Computed values

C4Nb4TiW (P-1, #2), Hf atom occupying a Ti lattice site, 1 in every 4 substituted
functional: DFT-HSE06
near-Fermi-level density of states (DOS, window half-width ≈ 0.4 eV): 0.313 states/eV per atom

SrPdIn (P-6m2), neutral Pd vacancy, 36-atom cell
functional: BEEF-vdW
near-Fermi-level density of states (DOS, window half-width ≈ 0.4 eV): 0.645 states/eV per atom

ordered W0.75Mo0.25 (Fm-3m, #225), neutral Mo-on-W antisite defect (next to 4 Mo and 4 W), 32-site supercell
functional: HISS
remark: doubtful
near-Fermi-level density of states (DOS, window half-width ≈ 0.4 eV): 0.304 states/eV per atom

Cr4Ga (I4/m), V substituting for Cr, 8.33% V
functional: DFT-HSE06
remark: doubtful: the average over energy may be far from the value at the Fermi level itself, and can even change the other way
near-Fermi-level density of states (DOS, window half-width ≈ 0.4 eV): 0.436 states/eV per atom

A15 IrMo3, Ga atom occupying an Ir lattice site, 1 in every 8 substituted
functional: DFT-PBEsol
near-Fermi-level density of states (DOS, window half-width ≈ 0.4 eV): 0.982 states/eV per atom

ferroferric oxide (I4_1/amd, #141)
functional: DFT-r2SCAN
near-Fermi-level density of states (DOS, window half-width ≈ 0.4 eV): 0.477 states/eV per atom
spin polarization near the Fermi level: -99.90 %
largest on-site spin moment: 3.962 Bohr magnetons
lab value: Fe3O4 (Fd-3m): ordered moment = 3.7 μB (powder, for Fe, 298 K, B (octahedral) site, room temperature uncertain)

Ga3La2Pt4Sc (P-4m2, #115), neutral C in an interstitial position, 30-site supercell
functional: DFT-r2SCAN
near-Fermi-level density of states (DOS, window half-width ≈ 0.4 eV): 0.559 states/eV per atom

MoSn5 (I4/mcm, #140)
functional: DFT-r2SCAN
near-Fermi-level density of states (DOS, window half-width ≈ 0.4 eV): 0.244 states/eV per atom